Calculated properties

We ran r2SCAN-D4//ωB97X-D3(BJ) on gaseous SnF3I (name: trifluoroiodotin) (remark: not checked against measurements) and found that its vertical ionization energy is 11.05 eV, its adiabatic ionization energy is 10.58 eV and its adiabatic electron affinity is 2.76 eV.

We ran transition-state theory on r2SCAN+rVV10 on the reaction O-H* + B2H6 → O-BH2* + BH3* + H2 (with further changes of bonds) on amorphous SiO2 with 4.1 OH per 100 Å² of surface (1.45 nm² cell, gas at 10 Pa) (remark: this method missed its lab check on sticking probabilities; one patch of a glass that a learned potential made; other bonds change too; the slab has a lower form) and found that its log10 of the net rate per site in s⁻¹, ignoring competing reactions (150 °C) is -5.9, its log10 of the net rate per site in s⁻¹, ignoring competing reactions (250 °C) is -4.6, its log10 of the net rate per site in s⁻¹, ignoring competing reactions (350 °C) is -3.7 and its log10 of the net rate per site in s⁻¹, ignoring competing reactions (450 °C) is -3.0.

When Pd3TlH [Pm-3m] (r2SCAN structure) is calculated with HSE06 + Boltzmann transport with a constant relaxation time (remark: the same calculation in r2SCAN missed its lab check on Hall coefficients for a constant mean free path; the mean Hall coefficient's sign depends on the scattering that is assumed), the ordinary weak-field Hall coefficient at 295 K (negative if electron-like) is -7.20 ×10⁻¹⁰ m³/C.

When a C atom (bonded to 2 H, C and In; one of 3 alike) of intact adsorbed InEt3 on a-InGaZnO4 functionalized with OH at 6.9 groups/nm² (coverage 0.86 per nm²) is calculated with r2SCAN ΔSCF on r2SCAN+rVV10 geometries (remark: not checked against measurements; one small patch, and a learned potential made the glass; the surface is metastable, as it has a lower form), the core-level C 1s binding-energy shift (relative to C bonded to 2 H, C and In in gaseous InEt3) is -1.16 eV, the initial-state part of the C 1s shift (relative to C bonded to 2 H, C and In in gaseous InEt3) is -0.35 eV and the final-state (screening) part of the C 1s shift (relative to C bonded to 2 H, C and In in gaseous InEt3) is -0.81 eV.

When H_i in a-In-Ga-Zn-O (In:Ga:Zn = 4:1:1) is calculated with HISS (remark: a learned potential made the glass; the activation energy is too high, to judge by measurements), the standard deviation over samples of the long-range migration barrier from the deepest site (charge +1) is 0.28 eV.

We ran PBEsol on rescaled r2SCAN geometries on an extra F atom in amorphous Ti37Al27C36 (in one cell, at the most stable site, with nearby atoms Al 1.77, Al 1.81, Al 2.56 Å away, without zero-point energy) (remark: not checked against measurements; a learned potential made the glass) and found that its solution energy at the most stable site (per atom, from F2 gas) is -3.92 eV.

When the vapor-phase ligand metathesis of In(CH3)3 with SiCl4 giving In(CH3)2Cl and SiCl3CH3 is calculated with PBE0-D3(BJ)//ωB97X-D3(BJ) (remark: not checked against measurements), the activation enthalpy at 298 K (from separated reactants, singlet path) is 88.2 kJ/mol.

When one Ar atom in hydrogenated amorphous silicon carbonitride (SiCN:H) with 39% H (modelled as Si36N22C28H54) (at one cell's bottleneck, in a ring of 12 Si, 5 C and 7 N atoms, centred 1.4 Å from the nearest atom of the undisturbed glass, closest contact Ar to H 2.29 Å) is calculated with r2SCAN+rVV10 (remark: not checked against measurements; the glass is a bond-switching model), the barrier to permeation (highest point of the easiest path through the glass, relative to the free gas) is 1.73 eV, the barrier to diffusion (highest point of the easiest path through the glass, relative to the lowest site) is 1.99 eV and the zero-point correction to the barrier to permeation is 0.03 eV.

When the Fe_Ga defect in beta-gallium oxide (in its lowest form at each charge) is calculated with HSE (remark: not checked against measurements), the relaxation volume (charge 0) is 1.8 Å³.

When breakdown of Al(C2H5)Cl already adsorbed on Al/Ni-terminated NiAl(110) into AlCl* and C2H5* is calculated with RPBE//rev-vdW-DF2 (remark: this method puts whole depositions too far uphill), the reaction energy (each species adsorbed separately) is 0.55 eV.

We ran r²SCAN on the fcc Rh(111)–fcc Rh(111) contact with a bcc Mo(110) interlayer 7 monolayers thick (listed from the bottom up, matched at 6:5:6 surface cells, strained by up to 3%, each crystal's close-packed rows turned from the last one's by 19° then 19°, the two leads twinned) (remark: this method missed its lab check; an idealized interface; it has moments that may be an artifact) and found that its work of adhesion (between the Mo and the upper Rh) is 4.88 J/m².

When octafluorocyclobutane adsorbed on Si(110), with one H on each top Si atom (coverage 0.80 per nm², intact) is calculated with r2SCAN+rVV10, the net Bader charge on the adsorbate is -0.04 e and the vacuum level shift on adsorption is -0.03 eV.

When an isolated K⁰–Fe⁰ atom pair (lowest electronic state found, head-on collision, by centre-of-mass energy) is calculated with scalar-relativistic CCSD(T) (remark: not checked against measurements), the distance of closest approach (at 1000 eV) is 0.4918 Å and the distance of closest approach (at 3000 eV) is 0.3289 Å.

We ran HSE06 on r2SCAN geometries on an In atom (bonded to 5 O; 2.27 Å from the defect) at an O vacancy (charge +2; the missing O was bonded to 3 In and 1 Ga; nearest metals Ga at 1.9 Å, In at 2.3 Å, In at 2.5 Å, In at 2.5 Å and In at 3.4 Å) in a-InGaO (In:Ga = 3:1) (remark: such values missed their lab check, which had only other elements; a learned potential made the glass; includes a lasting rearrangement of the glass) and found that its quadrupole coupling C_Q of ¹¹⁵In is -395 MHz.

We ran rev-vdW-DF2 on Pd(111) with one top-layer Pd atom replaced by C (C relaxes off the site) and found that its height of C above the clean surface's top atoms is -1.02 Å, its displacement of C from the lattice site is 1.98 Å, its distance from C to the nearest Pd is 1.97 Å, its Bader charge of C is -0.24 e and its largest displacement of a host atom is 0.14 Å.

We ran r2SCAN+rVV10 on the tetragonal P42/nmc phase of HfO2 with Sc on 6.25% of the cation sublattice, 1.56% of O sites vacant for charge compensation and a further 1.56% vacant without compensation (stress-free, one quasi-random Hf30Sc2O62 cell) (remark: this method missed its lab check; the tetragonal cell is distorted, and is tetragonal only on average) and found that its mean static permittivity (at fixed strain) is 30.1, its lowest principal static permittivity (at fixed strain) is 19.8, its middle principal static permittivity (at fixed strain) is 30.6 and its highest principal static permittivity (at fixed strain) is 40.0.

We ran CCSD(T)//PBE0-D3(BJ) on the gas-phase reaction SnMe3(OMe) → SnHMe3 + HCHO (remark: not checked against measurements) and found that its activation enthalpy at 298 K (one step) is 219.4 kJ/mol.

When the reaction Hf(Cp)* + H* → Hf* + CpH* on Si-terminated HfSi(210) (axes b < c < a) is calculated with harmonic transition-state theory on optB88-vdW//rev-vdW-DF2 (remark: the same calculation in rev-vdW-DF2 missed its lab check on barriers; only an estimate, as no saddle converged), the log10 of the forward rate constant in s⁻¹ (200 °C, per site at unit coverages) is -18.1, the log10 of the forward rate constant in s⁻¹ (300 °C, per site at unit coverages) is -12.7, the log10 of the forward rate constant in s⁻¹ (400 °C, per site at unit coverages) is -9.0 and the log10 of the backward rate constant in s⁻¹ (300 °C, per site at unit coverages) is 7.5.

When the third transition state in the aqueous cleavage of the Si-N bond of Si(CH3)2(NH2)-NHSiH3 (a cluster model of SiCN) by water (helped by H3PO4) (3 further explicit waters, etchant at 1 mol/L, associative path; at this point: Si-N breaks) is calculated with ωB97M-V/SMD//B3LYP-D4, the Si-N Wiberg bond order (bond to the leaving group) is 0.16, the intrinsic atomic orbital charge on the central Si is 1.63 e and the intrinsic atomic orbital charge on the leaving N is -0.99 e.

We ran ωB97M-V//ωB97X-D3(BJ) on the dissociation of gaseous PHBr⁺ into PBr and H⁺ (remark: not checked against measurements) and found that its dissociation energy at 0 K is 7.70 eV.

When the reaction Hf(NMe2)4 → Hf(NMe2)3* + NMe2* (Hf(NMe2)4 = tetrakis(dimethylamido)hafnium) at a full inhibitor layer of isopropanol (bound by iPrOH → C3H7O* + ½ H2; 3.8 per nm²), less one molecule per cell, on clean Ru(0001) surface (1.57 nm² cell) is calculated with r2SCAN+rVV10 (remark: not checked against measurements; the inhibitors move aside, over an unknown barrier), the reaction energy (from the separated reactants to the adsorbed products) is -0.18 eV.

When the gas-phase dissociative electron attachment e⁻ + GeCl3(NMe2) → GeCl2(NMe2) + Cl⁻ is calculated with PBE0-D3(BJ)//ωB97X-D3(BJ) (remark: not checked against measurements), the thermochemical threshold energy at 0 K is 0.16 eV.

We ran r2SCAN ΔSCF on O_i-Ti_Hf in m-hafnium oxide (charge +2, atom: O with 2 O at 1.46 to 1.49 Å, 1 Ti at 2.20 Å and 1 Hf at 2.70 Å, part of the defect) (remark: such values missed their lab check) and found that its initial-state part of the O 1s shift (relative to the mean over O's sites in the perfect crystal) is 6.00 eV.

We ran r2SCAN with HSE06 band edges on the Cl_N defect in c-boron nitride (with the pure elements as reservoirs) (remark: not converged with the cell's size; an unsure finite-size correction; not checked against measurements) and found that its formation energy with Fermi level in mid gap is 9.12 eV and its most stable charge with Fermi level in mid gap is 2 e.

We ran PBE0-D3(BJ)/SMD//B3LYP-D4 on the solution reaction H2O + Sn(OH)3(OSi(OH)3) → Si(OH)4 + Sn(OH)4 (solvent: water) (undissociated molecules at 1 mol/L in pure water, no explicit solvent) (remark: checked against only a few measurements) and found that its Gibbs energy of reaction at 25 °C is -5.8 kJ/mol.

We ran rev-vdW-DF2//r2SCAN+rVV10 on the reaction Ru(tmm)(CO)3 → Ru(tmm)(CO)2* + CO (Ru(tmm)(CO)3 = tricarbonyl(trimethylenemethane)ruthenium) at a full inhibitor layer of trimethoxy(propyl)silane (bound by Si(nPr)(OMe)3 + H* → SiC5H13O2* + CH4O; 2.3 per nm²), less one molecule per cell, on hydroxylated ZrO2(-111) in the monoclinic phase, with 4.5 bridging OH/nm² (1.33 nm² cell) (remark: not checked against measurements) and found that its transition-state energy (relative to the separated reactants) is 1.01 eV, its activation barrier (from the adsorbed state) is 1.88 eV, its shift of the transition-state energy by the inhibitor (inhibited less uninhibited surface, each at its best site) is 0.09 eV, its reaction energy (from the separated reactants to the adsorbed products) is 0.93 eV and its reaction energy (from the separated reactants to the separated products) is 0.93 eV.

We ran r²SCAN on an O atom (bonded to 2 In and 2 Zn; 3.18 Å from the defect) at interstitial H (charge -1; as a hydroxyl; nearest metals Zn at 2.4 Å, Ga at 2.6 Å, Ga at 2.7 Å, Zn at 3.0 Å and Ga at 3.0 Å) in amorphous 1:1:2 indium-gallium-zinc oxide (remark: not checked against measurements; a learned potential made the glass; metals trap two of the electrons, and in HSE06 such forms are almost never as stable as charge +1; without the cell's charged background, about 0.2 eV higher per unit of positive charge; with the core hole its sign may differ) and found that its initial-state O 1s binding-energy shift (relative to its element's mean in the defect-free film) is -0.06 eV and its initial-state O 1s binding-energy shift (relative to the same atom without the defect) is -0.55 eV.

When the gas-phase ion-pair formation e⁻ + RhCp(CO)(SMe2) → Rh(CO)(SMe2)⁺ + Cp⁻ + e⁻ is calculated with ωB97M-V//ωB97X-D3(BJ) (remark: not checked against measurements; a ground state's spin is unsure), the thermochemical threshold energy at 0 K is 8.24 eV.

We ran r²SCAN on In at the coincidence interface between Cu(111) and bcc Ta(110) (one solute atom per 0.78 nm², matched at 14:10 surface cells, rotated by 10.2°, Ta strained by 3.1% and -2.7%) (remark: this method missed its lab check; an idealized interface, with no sites tried inside the Ta; the conductor would break within itself first) and found that its Rice-Wang change in the work of separation per solute atom (negative if embrittling) (solute on the Ta fracture surface) is -0.49 eV and its change in the work of separation per area (solute on the Ta fracture surface) is -0.10 J/m².

We ran PBE0-D3(BJ)//ωB97X-D3(BJ) on the gas-phase dissociative ionization e⁻ + Y(MeCp) → Y + MeCp⁺ + 2 e⁻ (remark: not checked against measurements; a ground state's spin is unsure; an atom's spin-orbit lowering may be too small) and found that its thermochemical threshold energy at 0 K is 11.79 eV.

We ran r2SCAN+rVV10 on a Pca2_1 Hf0.5Zr0.5O2 (101) slab in vacuum (8 cation layers) (polar axis c, Hf and Zr in alternate planes, with 1 × (F⁻ added on the positive face and O replaced by F on the negative face) per 37 Å² cell) (remark: the same calculation in HSE06 missed its lab check; the k-mesh can miss a band edge) and found that its ionisation energy (from the bulk band edge, polarization's positive face) is 7.03 eV and its ionisation energy (from the bulk band edge, polarization's negative face) is 7.54 eV.

We ran DFT-LDA on two-layer InSe in parallel orientation (lower layer AbbA, upper layer BccB) (sites lettered from the bottom, anions in capitals, doped by two symmetric gates, carriers at 300 K, atoms held fixed, steps are vacuum above minus below, each extrapolated to the plane midway between the outermost atoms) (remark: the same calculation in r2SCAN+rVV10 missed its lab check) and found that its electrostatic potential step with 3×10¹³ holes per cm² is -13.2 mV, its electrostatic potential step with 1×10¹³ holes per cm² is -13.9 mV, its electrostatic potential step with 0.3×10¹³ holes per cm² is -14.2 mV, its electrostatic potential step with no carriers is -14.4 mV, its electrostatic potential step with 0.3×10¹³ electrons per cm² is -15.6 mV and its electrostatic potential step with 1×10¹³ electrons per cm² is -18.1 mV.